Relaxed structures from a DFT study of these cases:
- Ge on Si's site with added H near the interface of nitrided SiO2 on the polar faces of 4H-SiC
- Ge on Si's site near the interface of nitrided SiO2 on the polar faces of 4H-SiC

They can include metastable forms and reference structures, such as a clean host or a free molecule. Learned potentials proposed many of the starting structures, and made any amorphous part.

A periodic cell (C83GeH4N13O62Si121, net moment 1 μB), relaxed in r2SCAN:
284
Lattice="11.0972 0 0 -0.4268 11.089 0 -0.4669 -0.38 26.8402" pbc="T T T"
C 7.983 0.706 0.532
C 2.021 2.063 0.71
C 6.337 6.522 0.749
C 3.283 7.292 0.686
C 0.205 7.954 0.677
C 10.125 2.945 0.788
N 5 1.382 0.911
C 1.212 5.063 0.854
N 8.371 8.791 0.876
N 5.402 9.57 0.856
N 2.446 10.254 0.932
N 10.539 10.975 0.887
N 7.089 3.614 0.958
N 4.189 4.289 0.963
N 9.246 5.83 0.995
Si 7.1 10.011 1.243
Si 9.725 1.14 1.298
Si 6.676 1.908 1.336
Si 5.023 7.858 1.273
Si 1.991 8.555 1.322
Si 10.042 9.293 1.285
Si 4.135 10.762 1.35
Si 1.572 0.328 1.352
Si 3.753 2.593 1.352
Si 0.759 3.338 1.417
Si 8.771 4.142 1.419
Si 5.837 4.783 1.425
Si 2.941 5.519 1.417
Si 8.045 7.082 1.396
Si -0.162 6.255 1.454
C 1.573 0.382 3.238
C 9.678 1.139 3.201
C 6.706 1.862 3.226
C 3.71 2.597 3.248
C 4.99 7.778 3.19
C 1.989 8.501 3.219
C 10.121 9.243 3.199
C 7.125 10.033 3.173
C 4.139 10.738 3.237
C 0.741 3.34 3.282
C 8.825 4.095 3.285
C 5.851 4.835 3.292
C 2.879 5.568 3.284
C -0.124 6.293 3.303
C 7.975 7.063 3.27
Si 8.832 10.492 3.833
Si 6.275 0.146 3.864
Si 3.284 0.874 3.877
Si 0.295 1.61 3.87
Si 8.4 2.36 3.874
Si 5.425 3.096 3.884
Si 2.45 3.835 3.901
Si 10.54 4.568 3.908
Si 7.551 5.335 3.913
Si 4.578 6.068 3.898
Si 1.586 6.788 3.895
Si 9.685 7.541 3.893
Si 6.695 8.303 3.852
Si 3.707 9.011 3.853
Si 0.717 9.742 3.859
C 8.831 10.485 5.74
C 6.277 0.145 5.766
C 3.288 0.878 5.769
C 0.294 1.613 5.76
C 8.403 2.361 5.767
C 5.434 3.101 5.771
C 2.444 3.839 5.783
C 10.538 4.578 5.784
C 7.551 5.332 5.795
C 4.574 6.069 5.789
C 1.582 6.789 5.784
C 9.682 7.537 5.777
C 6.689 8.289 5.764
C 3.707 9.009 5.761
C 0.722 9.739 5.756
Si 1.577 0.375 6.376
Si 9.68 1.121 6.37
Si 6.702 1.866 6.405
Si 3.732 2.607 6.385
Si 0.724 3.346 6.382
Si 8.826 4.091 6.396
Si 5.847 4.83 6.415
Si 2.87 5.566 6.41
Si -0.134 6.308 6.401
Si 7.973 7.056 6.41
Si 4.989 7.791 6.413
Si 2.002 8.511 6.399
Si 10.111 9.256 6.387
Si 7.125 10.005 6.399
Si 4.144 10.737 6.391
C 9.673 1.121 8.244
C 1.581 0.372 8.262
C 6.699 1.87 8.302
C 3.744 2.614 8.256
C 0.72 3.354 8.255
C 8.821 4.096 8.273
C 5.842 4.829 8.308
C 2.871 5.565 8.296
C -0.139 6.314 8.283
C 7.974 7.052 8.307
C 4.986 7.787 8.312
C 1.999 8.504 8.291
C 10.11 9.253 8.274
C 7.124 10.002 8.3
C 4.15 10.736 8.284
Si 2.036 2.122 8.818
Si -0.154 -0.108 8.872
Si 7.98 0.639 8.932
Si 4.989 1.373 8.932
Si 10.091 2.846 8.855
Si 7.125 3.6 8.932
Si 4.14 4.329 8.947
Si 1.154 5.098 8.892
Si 9.26 5.813 8.928
Si 6.266 6.555 8.944
Si 0.288 8.031 8.937
Si 8.409 8.778 8.939
Si 2.452 10.218 8.897
Si 3.28 7.284 8.957
Si 5.417 9.505 8.95
C 10.884 -0.119 10.749
C 2.069 2.186 10.653
C 10.087 2.845 10.713
C 7.976 0.647 10.837
C 4.978 1.372 10.843
C 7.131 3.604 10.831
C 1.151 5.113 10.766
C 9.264 5.811 10.833
C 6.268 6.555 10.844
C 8.411 8.781 10.843
C 2.494 10.165 10.784
C 4.146 4.332 10.867
C 3.271 7.272 10.874
C 0.277 8.033 10.855
C 5.416 9.497 10.864
Ge 1.588 0.408 11.22
Si 0.724 3.344 11.178
Si 9.701 1.157 11.439
Si 6.689 1.881 11.45
Si 8.86 4.072 11.435
Si 7.982 7.054 11.445
Si 3.698 2.608 11.484
Si 5.859 4.832 11.481
Si 2.839 5.544 11.496
Si -0.13 6.293 11.486
Si 4.978 7.762 11.504
Si 1.978 8.499 11.503
Si 10.116 9.283 11.485
Si 7.121 10.009 11.468
Si 4.137 10.735 11.49
C 0.741 3.274 12.915
H 1.536 0.428 12.992
C 9.739 1.178 13.348
C 6.68 1.892 13.325
C 7.993 7.066 13.315
C 3.664 2.598 13.428
C 8.897 4.06 13.356
C 5.893 4.838 13.394
C 2.817 5.514 13.434
C -0.135 6.264 13.437
C 4.959 7.735 13.431
C 1.948 8.518 13.411
C 10.131 9.328 13.42
C 7.111 10.02 13.361
C 4.101 10.732 13.413
Si 8.411 2.365 13.93
Si 2.2 3.754 13.922
Si -0.379 4.404 13.896
Si 7.651 5.334 13.93
Si 6.258 0.171 13.978
Si 5.424 3.136 14.011
Si 9.672 7.587 13.979
Si 6.693 8.273 13.987
Si 3.668 8.986 13.972
Si 8.816 10.562 13.961
Si 0.32 1.885 14.088
Si 4.546 5.972 14.062
Si 1.553 6.73 14.101
C 1.546 0.452 14.158
Si 3.346 0.908 14.212
Si 0.699 9.724 14.257
C 0.691 3.417 15.243
H 6.709 8.265 15.468
O 8.438 2.199 15.574
O 7.921 5.437 15.55
O 3.469 8.897 15.599
O 8.616 10.739 15.605
N 6.374 0.423 15.723
O 4.548 5.687 15.705
N 9.503 7.74 15.7
O 3.762 1.007 15.796
N 5.45 3.137 15.773
N 1.616 6.721 15.892
N 0.735 9.314 15.959
Si 7.995 0.76 16.214
H 0.668 3.446 16.33
Si 5.194 1.513 16.374
Si 8.966 6.285 16.449
Si 2.146 8.339 16.363
Si 5.019 4.512 16.745
O 10.32 5.394 16.737
Si 10.457 8.692 16.79
Si 0.59 6.179 17.211
O 6.106 5.185 17.75
O 7.983 0.88 17.794
O 3.909 3.921 17.819
O 8.218 6.758 17.771
O 0.003 7.589 17.803
O 2.642 8.266 17.877
O 9.721 9.615 17.897
O 5.078 1.595 17.993
O 1.154 5.578 18.634
Si 6.87 6.356 18.551
O 5.963 7.69 18.698
O 0.314 0.597 18.799
Si 4.038 2.601 18.768
O 2.59 1.902 18.916
Si 10.017 10.452 19.244
Si 7.646 0.404 19.295
O 2.079 10.341 19.325
O 6.062 10.347 19.334
Si 2.497 8.783 19.387
Si 1.764 0.678 19.527
O 9.035 -0.191 19.833
Si 5.56 8.847 19.759
O 7.428 5.819 19.961
Si 0.685 6.329 20.041
O 3.973 8.777 20.038
O 10.143 6.202 20.137
O 1.456 7.779 20.132
O 7.398 1.75 20.15
O 4.59 2.874 20.252
O -0.368 9.787 20.578
Si 8.8 5.524 20.771
O 8.919 3.897 20.885
O 1.469 0.826 21.13
O 6.272 8.446 21.146
Si 7.909 2.716 21.359
O 1.187 5.596 21.405
Si 5.114 2.638 21.759
Si 0.231 10.672 21.823
O 6.54 3.391 21.928
O 5.415 1.085 22.14
O 8.57 6.153 22.232
O 7.622 10.421 22.175
O 8.644 1.84 22.509
Si 6.621 9.209 22.511
O 10.552 0.085 22.756
O 3.977 3.13 22.779
O 1.27 9.902 22.801
Si 8.993 0.337 23.004
Si 1.286 5.77 23.004
O 5.307 9.816 23.222
O 2.34 6.919 23.433
Si 5.278 0.242 23.517
Si 7.722 6.614 23.505
O 7.326 8.168 23.482
O 1.819 4.375 23.594
O 6.39 5.706 23.662
O -0.109 6.134 23.725
O 3.723 0.224 23.878
Si 3.18 3.667 24.065
Si 2.038 10.357 24.161
O 8.651 0.019 24.574
O 4.583 7.321 24.681
O 6.154 0.865 24.752
O 4.198 4.684 24.802
Si 5.293 5.868 24.827
O 8.627 6.53 24.82
Si 2.985 7.521 24.779
O 2.568 9.055 24.932
O 1.501 0.13 25.122
O 2.654 2.526 25.083
Si 10.122 6.054 25.09
O -0.055 2.159 25.199
O 8.267 2.374 25.338
Si 7.609 0.867 25.5
O 9.985 4.47 25.451
Si 1.418 1.651 25.679
Si 9.733 2.914 25.81
O 2.524 6.697 26.109
O -0.287 7.151 26.107
O 6.135 5.881 26.199
H 0.792 4.689 26.604

A periodic cell (C83GeH4N13O62Si121, charge +1), relaxed in r2SCAN:
284
Lattice="11.0972 0 0 -0.4268 11.089 0 -0.4669 -0.38 26.8402" pbc="T T T"
C 7.985 0.702 0.544
C 2.024 2.058 0.715
C 3.283 7.289 0.693
C 0.206 7.949 0.685
C 10.127 2.94 0.796
C 6.34 6.515 0.753
N 5.003 1.377 0.925
C 1.213 5.058 0.865
N 8.373 8.787 0.888
N 5.404 9.568 0.868
N 2.448 10.25 0.945
N 10.542 10.971 0.9
N 7.092 3.608 0.971
N 4.191 4.283 0.974
N 9.248 5.824 1.008
Si 7.102 10.009 1.248
Si 9.727 1.136 1.304
Si 6.679 1.902 1.345
Si 5.026 7.853 1.273
Si 1.992 8.551 1.329
Si 10.044 9.289 1.291
Si 1.575 0.325 1.357
Si 3.754 2.587 1.358
Si 0.761 3.331 1.422
Si 8.774 4.135 1.425
Si 5.84 4.777 1.43
Si 2.942 5.515 1.422
Si 8.047 7.077 1.399
Si 4.137 10.759 1.358
Si -0.16 6.25 1.462
C 9.682 1.134 3.215
C 6.708 1.857 3.241
C 4.992 7.773 3.196
C 1.99 8.498 3.231
C 10.124 9.24 3.212
C 7.127 10.029 3.185
C 1.575 0.378 3.253
C 3.71 2.59 3.26
C 0.743 3.333 3.293
C 8.829 4.088 3.297
C 5.854 4.828 3.3
C 2.88 5.564 3.293
C -0.121 6.288 3.317
C 7.979 7.058 3.279
C 4.139 10.734 3.251
Si 8.835 10.487 3.84
Si 6.274 0.14 3.871
Si 3.283 0.869 3.889
Si 0.298 1.604 3.881
Si 8.405 2.353 3.882
Si 5.424 3.09 3.891
Si 2.452 3.829 3.906
Si 10.544 4.561 3.915
Si 7.554 5.329 3.913
Si 4.581 6.063 3.898
Si 1.589 6.786 3.901
Si 9.688 7.539 3.9
Si 6.697 8.298 3.852
Si 3.709 9.005 3.857
Si 0.72 9.739 3.87
C 6.274 0.138 5.779
C 3.284 0.871 5.795
C 0.298 1.607 5.783
C 8.409 2.352 5.784
C 5.43 3.094 5.784
C 2.446 3.834 5.794
C 10.546 4.57 5.798
C 7.555 5.325 5.799
C 4.579 6.063 5.791
C 1.586 6.789 5.796
C 9.687 7.538 5.795
C 6.693 8.283 5.768
C 3.71 9.003 5.771
C 0.725 9.736 5.779
C 8.834 10.481 5.756
Si 1.575 0.369 6.4
Si 9.686 1.112 6.382
Si 6.702 1.861 6.405
Si 3.727 2.602 6.401
Si 0.735 3.339 6.396
Si 8.83 4.087 6.395
Si 5.85 4.824 6.411
Si 2.876 5.563 6.407
Si -0.128 6.303 6.4
Si 7.976 7.049 6.407
Si 4.993 7.783 6.409
Si 2.009 8.509 6.411
Si 10.115 9.258 6.401
Si 7.125 9.998 6.395
Si 4.141 10.728 6.403
C 1.571 0.363 8.315
C 9.681 1.111 8.281
C 6.7 1.866 8.302
C 3.734 2.605 8.283
C 0.735 3.342 8.283
C 8.824 4.093 8.274
C 5.848 4.822 8.307
C 2.879 5.561 8.293
C -0.134 6.309 8.284
C 7.979 7.044 8.307
C 4.993 7.778 8.309
C 2.008 8.507 8.315
C 10.116 9.261 8.318
C 7.125 9.995 8.299
C 4.141 10.727 8.305
Si 10.094 2.855 8.849
Si -0.146 -0.104 8.899
Si 7.969 0.631 8.918
Si 4.992 1.367 8.933
Si 2.038 2.096 8.875
Si 7.128 3.596 8.929
Si 4.147 4.328 8.943
Si 1.166 5.099 8.886
Si 9.267 5.808 8.925
Si 6.271 6.546 8.939
Si 0.301 8.015 8.939
Si 8.402 8.766 8.931
Si 5.42 9.493 8.942
Si 2.442 10.223 8.944
Si 3.292 7.275 8.952
C 2.069 2.136 10.729
C 10.092 2.87 10.704
C 7.967 0.638 10.822
C 4.987 1.366 10.836
C 7.138 3.601 10.831
C 1.171 5.111 10.754
C 9.274 5.809 10.834
C 6.277 6.544 10.84
C 8.411 8.768 10.831
C 5.433 9.48 10.849
C 2.486 10.177 10.848
C -0.134 -0.127 10.878
C 4.158 4.335 10.858
C 3.29 7.261 10.865
C 0.303 7.996 10.852
Si 0.741 3.356 11.165
Si 9.603 1.261 11.422
Si 6.68 1.885 11.449
Si 8.854 4.088 11.445
Si 7.981 7.038 11.445
Ge 1.68 0.414 11.542
Si 3.722 2.62 11.473
Si 5.867 4.828 11.485
Si 2.853 5.539 11.497
Si -0.115 6.262 11.497
Si 4.992 7.749 11.5
Si 2.006 8.475 11.498
Si 10.111 9.161 11.474
Si 7.125 9.995 11.465
Si 4.17 10.719 11.473
H 10.659 -0.056 11.95
C 0.733 3.324 12.889
C 9.719 1.175 13.319
C 6.681 1.887 13.318
C 7.998 7.058 13.309
C 7.11 10.008 13.35
C 3.688 2.611 13.387
C 8.901 4.054 13.363
C 5.905 4.834 13.4
C 2.826 5.503 13.435
C 4.97 7.723 13.423
C 1.971 8.484 13.38
C 10.117 9.305 13.382
C 4.139 10.714 13.367
C -0.126 6.252 13.45
C 1.593 0.421 13.597
Si 0.357 1.854 13.936
Si 8.396 2.368 13.94
Si 2.214 3.741 13.905
Si -0.375 4.388 13.917
Si 7.658 5.333 13.94
Si 3.687 8.982 13.947
Si 6.258 0.163 13.966
Si 5.424 3.134 14.009
Si 9.675 7.574 13.978
Si 6.697 8.26 13.986
Si 8.794 10.546 13.955
Si 3.351 0.893 14.054
Si 4.553 5.963 14.069
Si 1.57 6.73 14.101
Si 0.725 9.728 14.106
C 0.726 3.314 15.215
H 6.713 8.262 15.466
O 8.409 2.191 15.572
O 7.953 5.454 15.551
O 3.486 8.941 15.567
O 8.579 10.748 15.584
N 6.322 0.414 15.705
O 3.667 0.976 15.668
O 4.553 5.681 15.706
N 9.502 7.779 15.682
N 5.396 3.112 15.765
N 0.738 9.414 15.841
N 1.636 6.788 15.875
Si 7.943 0.756 16.214
Si 5.088 1.476 16.326
H 0.708 3.292 16.304
Si 2.141 8.425 16.32
Si 8.987 6.321 16.451
O 10.36 5.444 16.704
Si -0.624 8.772 16.725
Si 5.019 4.503 16.752
Si 0.614 6.248 17.198
O 6.131 5.181 17.723
O 0.03 7.677 17.738
O 7.937 0.87 17.788
O 3.918 3.931 17.837
O 8.227 6.779 17.768
O 2.605 8.4 17.841
O 9.756 9.691 17.841
O 4.942 1.534 17.938
Si 6.877 6.357 18.544
O 1.163 5.647 18.618
O 5.958 7.683 18.696
O 0.287 0.648 18.828
Si 4.005 2.596 18.772
O 2.529 1.977 18.96
Si 10.015 10.473 19.234
Si 7.627 0.389 19.297
O 6.032 10.346 19.328
Si 2.475 8.847 19.378
O 2.076 10.412 19.363
Si 1.73 0.733 19.571
O 9.008 -0.239 19.807
Si 5.542 8.842 19.754
O 7.439 5.814 19.948
Si 0.687 6.367 20.041
O 3.953 8.779 20.012
O 7.412 1.741 20.147
O 10.146 6.214 20.121
O 1.436 7.828 20.104
O 4.623 2.827 20.235
O -0.37 9.804 20.564
Si 8.809 5.522 20.764
O 8.93 3.895 20.874
O 6.243 8.448 21.147
O 1.429 0.857 21.171
Si 7.921 2.714 21.355
O 1.197 5.639 21.399
Si 5.129 2.623 21.755
Si 0.216 10.67 21.834
O 6.55 3.388 21.918
O 5.434 1.076 22.153
O 8.576 6.145 22.227
O 7.594 10.431 22.166
O 8.655 1.839 22.507
Si 6.608 9.207 22.511
O 10.53 0.046 22.773
O 3.985 3.123 22.765
O 1.266 9.899 22.799
Si 8.975 0.329 23.005
Si 1.296 5.778 23.003
O 5.304 9.807 23.246
O 2.353 6.919 23.443
Si 5.276 0.237 23.53
Si 7.728 6.614 23.498
O 7.337 8.168 23.465
O 1.829 4.372 23.566
O 6.394 5.709 23.664
O -0.098 6.131 23.732
O 3.716 0.227 23.871
Si 3.185 3.663 24.05
Si 2.036 10.355 24.159
O 8.629 0.012 24.574
O 4.59 7.319 24.71
O 6.139 0.864 24.773
O 4.2 4.681 24.793
Si 5.298 5.862 24.831
O 8.633 6.532 24.816
Si 2.992 7.523 24.79
O 2.572 9.058 24.936
O 1.503 0.127 25.127
O 2.651 2.532 25.078
Si 10.125 6.051 25.091
O -0.056 2.157 25.206
O 8.265 2.37 25.349
Si 7.6 0.866 25.506
O 9.984 4.469 25.462
Si 1.422 1.65 25.676
Si 9.732 2.911 25.814
O 2.518 6.7 26.119
O -0.289 7.145 26.119
O 6.139 5.86 26.207
H 0.79 4.683 26.614

A periodic cell (C83GeH4N13O62Si121, charge +1), relaxed in r2SCAN:
284
Lattice="11.0972 0 0 -0.4268 11.089 0 -0.4669 -0.38 26.8402" pbc="T T T"
C 7.98 0.705 0.536
C 2.017 2.061 0.712
C 6.335 6.519 0.748
C 3.279 7.29 0.686
C 0.202 7.952 0.678
C 10.122 2.943 0.789
N 4.997 1.38 0.915
C 1.209 5.06 0.857
N 8.368 8.79 0.88
N 5.398 9.57 0.859
N 2.442 10.253 0.937
N 10.536 10.974 0.892
N 7.086 3.612 0.963
N 4.185 4.287 0.967
N 9.243 5.828 0.999
Si 7.097 10.011 1.239
Si 1.569 0.327 1.35
Si 9.721 1.139 1.296
Si 6.674 1.906 1.335
Si 3.749 2.591 1.349
Si 5.02 7.856 1.267
Si 1.987 8.554 1.32
Si 10.039 9.292 1.282
Si 4.132 10.761 1.348
Si 0.756 3.335 1.415
Si 8.769 4.139 1.416
Si 5.834 4.781 1.423
Si 2.938 5.518 1.415
Si 8.042 7.08 1.392
Si -0.165 6.253 1.452
C 1.57 0.38 3.244
C 9.676 1.137 3.206
C 6.702 1.86 3.231
C 4.987 7.776 3.19
C 1.985 8.499 3.223
C 10.118 9.242 3.202
C 7.122 10.031 3.175
C 4.136 10.736 3.241
C 3.706 2.594 3.252
C 0.737 3.337 3.286
C 8.822 4.093 3.288
C 5.848 4.832 3.294
C 2.876 5.567 3.286
C -0.127 6.29 3.306
C 7.972 7.061 3.271
Si 6.692 8.301 3.847
Si 3.705 9.008 3.848
Si 8.829 10.49 3.829
Si 6.272 0.144 3.861
Si 3.28 0.872 3.876
Si 0.292 1.607 3.869
Si 8.398 2.358 3.872
Si 5.421 3.094 3.882
Si 2.447 3.833 3.898
Si 10.537 4.566 3.905
Si 7.548 5.333 3.908
Si 4.576 6.067 3.893
Si 1.583 6.787 3.892
Si 9.682 7.539 3.889
Si 0.714 9.741 3.858
C 8.828 10.483 5.743
C 6.274 0.143 5.769
C 3.284 0.876 5.78
C 0.292 1.611 5.77
C 8.401 2.359 5.77
C 5.43 3.099 5.775
C 2.441 3.838 5.786
C 10.536 4.575 5.788
C 7.549 5.329 5.795
C 4.572 6.067 5.788
C 1.579 6.788 5.787
C 9.679 7.536 5.78
C 6.687 8.286 5.764
C 3.705 9.006 5.763
C 0.72 9.738 5.766
Si 1.574 0.373 6.375
Si 9.674 1.118 6.365
Si 6.7 1.865 6.4
Si 3.729 2.608 6.382
Si 0.723 3.347 6.379
Si 8.823 4.09 6.392
Si 5.845 4.829 6.409
Si 2.869 5.565 6.404
Si -0.137 6.306 6.396
Si 7.97 7.053 6.405
Si 4.988 7.787 6.407
Si 2.002 8.508 6.394
Si 10.105 9.254 6.382
Si 7.122 10.001 6.393
Si 4.143 10.732 6.385
C 9.667 1.119 8.25
C 1.577 0.372 8.292
C 6.696 1.868 8.301
C 3.741 2.615 8.264
C 0.719 3.356 8.263
C 8.819 4.094 8.273
C 5.842 4.828 8.306
C 2.87 5.564 8.294
C -0.142 6.314 8.282
C 7.972 7.048 8.307
C 4.985 7.782 8.31
C 1.999 8.499 8.298
C 10.104 9.25 8.28
C 7.122 9.999 8.299
C 4.15 10.732 8.289
Si 2.037 2.139 8.811
Si 10.921 -0.115 8.858
Si 7.97 0.635 8.928
Si 4.991 1.373 8.929
Si 10.083 2.847 8.854
Si 7.123 3.599 8.93
Si 4.143 4.335 8.943
Si 1.153 5.105 8.888
Si 9.258 5.811 8.926
Si 6.265 6.551 8.941
Si 0.284 8.025 8.937
Si 8.4 8.771 8.935
Si 5.421 9.497 8.945
Si 2.463 10.203 8.88
Si 3.284 7.277 8.954
C 2.066 2.184 10.683
C 10.081 2.843 10.712
C 10.883 -0.121 10.778
C 7.974 0.643 10.835
C 4.979 1.371 10.838
C 7.129 3.603 10.83
C 1.152 5.116 10.761
C 9.262 5.808 10.834
C 6.266 6.552 10.843
C 8.407 8.779 10.84
C 2.49 10.166 10.814
C 4.144 4.334 10.863
C 3.272 7.27 10.871
C 0.274 8.028 10.856
C 5.414 9.491 10.857
Ge 1.585 0.399 11.011
Si 0.707 3.361 11.175
Si 9.683 1.167 11.445
Si 6.691 1.882 11.45
Si 8.853 4.074 11.439
Si 7.978 7.05 11.446
Si 3.718 2.615 11.485
Si 5.86 4.831 11.484
Si 2.838 5.542 11.499
Si -0.134 6.287 11.491
Si 4.979 7.757 11.505
Si 1.973 8.477 11.507
Si 10.105 9.262 11.491
Si 7.119 10.005 11.467
Si 4.158 10.736 11.486
H 1.512 0.363 12.83
C 0.736 3.293 12.905
C 9.728 1.175 13.345
C 6.677 1.889 13.321
C 7.99 7.063 13.313
C 3.672 2.604 13.408
C 8.895 4.056 13.359
C 5.895 4.837 13.397
C 2.817 5.508 13.436
C -0.136 6.26 13.443
C 4.959 7.73 13.429
C 1.952 8.502 13.399
C 10.12 9.32 13.411
C 7.108 10.015 13.357
C 4.117 10.722 13.39
C 1.562 0.432 13.943
Si 8.401 2.365 13.936
Si 2.202 3.749 13.917
Si -0.384 4.402 13.905
Si 7.651 5.334 13.935
Si 6.26 0.168 13.976
Si 0.31 1.886 14.032
Si 5.426 3.137 14.014
Si 9.666 7.581 13.982
Si 6.692 8.268 13.989
Si 3.673 8.981 13.965
Si 8.805 10.557 13.965
Si 3.367 0.906 14.142
Si 4.546 5.967 14.069
Si 1.556 6.725 14.107
Si 0.697 9.697 14.211
C 0.7 3.373 15.235
H 6.706 8.263 15.469
O 8.419 2.195 15.575
O 7.932 5.442 15.55
O 3.466 8.92 15.586
O 8.592 10.742 15.601
N 6.344 0.42 15.716
O 3.712 0.993 15.739
O 4.544 5.683 15.706
N 9.498 7.755 15.694
N 5.42 3.125 15.771
N 1.62 6.749 15.887
N 0.732 9.356 15.921
Si 7.966 0.758 16.221
H 0.675 3.384 16.323
Si 5.143 1.497 16.358
Si 2.142 8.371 16.356
Si 8.97 6.297 16.454
O 10.335 5.413 16.717
Si 5.013 4.509 16.754
Si 10.455 8.722 16.773
Si 0.596 6.204 17.212
O 6.113 5.185 17.738
O 7.953 0.877 17.796
O 3.906 3.924 17.827
O 8.218 6.765 17.771
O 0.01 7.623 17.779
O 2.628 8.313 17.868
O 9.727 9.645 17.878
O 5.012 1.567 17.971
O 1.155 5.603 18.63
Si 6.869 6.357 18.553
O 5.956 7.687 18.699
O 0.298 0.615 18.811
Si 4.016 2.599 18.775
O 2.557 1.931 18.932
Si 10.01 10.46 19.246
Si 7.63 0.398 19.303
O 6.042 10.346 19.333
O 2.071 10.367 19.335
Si 2.485 8.806 19.391
Si 1.745 0.697 19.547
O 9.017 -0.211 19.825
Si 5.549 8.844 19.762
O 7.429 5.815 19.957
Si 0.683 6.34 20.047
O 3.962 8.777 20.034
O 10.141 6.203 20.131
O 1.443 7.795 20.122
O 7.397 1.748 20.153
O 4.598 2.855 20.247
O -0.374 9.792 20.575
Si 8.801 5.522 20.772
O 8.919 3.896 20.883
O 1.451 0.834 21.148
O 6.26 8.446 21.148
Si 7.908 2.716 21.362
O 1.19 5.608 21.405
Si 5.115 2.632 21.761
Si 0.221 10.669 21.831
O 6.539 3.391 21.927
O 5.417 1.081 22.146
O 8.571 6.152 22.232
O 7.605 10.427 22.172
O 8.644 1.84 22.512
Si 6.613 9.209 22.514
O 10.539 0.07 22.764
O 3.973 3.128 22.774
O 1.264 9.897 22.803
Si 8.982 0.334 23.006
Si 1.288 5.772 23.006
O 5.301 9.811 23.233
O 2.344 6.918 23.437
Si 5.271 0.238 23.523
Si 7.721 6.616 23.503
O 7.329 8.17 23.478
O 1.818 4.373 23.59
O 6.387 5.709 23.661
O -0.108 6.135 23.727
O 3.715 0.224 23.877
Si 3.179 3.665 24.061
Si 2.033 10.354 24.162
O 8.639 0.016 24.575
O 4.583 7.321 24.7
O 6.142 0.864 24.761
O 4.196 4.683 24.8
Si 5.292 5.865 24.827
O 8.624 6.531 24.821
Si 2.984 7.521 24.784
O 2.565 9.054 24.938
O 1.497 0.127 25.127
O 2.651 2.527 25.085
Si 10.119 6.053 25.087
O -0.06 2.158 25.201
O 8.261 2.374 25.342
Si 7.6 0.868 25.499
O 9.982 4.471 25.456
Si 1.416 1.649 25.675
Si 9.729 2.913 25.808
O 2.516 6.696 26.113
O -0.291 7.148 26.111
O 6.135 5.869 26.202
H 0.787 4.684 26.606
